First-principles data

crystal, symmetry, case, theory, isotropic ¹⁷O hyperfine coupling a [MHz], axial ¹⁷O hyperfine coupling b (A∥ = a + 2b) [MHz], quadrupole coupling eQVzz/h of ¹⁷O [MHz], net spin on the atom (in its Voronoi cell) [electrons]
α-Al2O3, R-3c, "beryllium at the aluminum position, charge +2, spin 3/2, about C3 symmetry, nucleus: O with 1 Be at 1.58 Å and 3 Al at 1.88 to 2.05 Å, 2.76 Å from the atom with the most spin, mean of 3 alike", DD-PBE0 on HSE06 geometries, -1.72, -1.75, 1.70, 0.031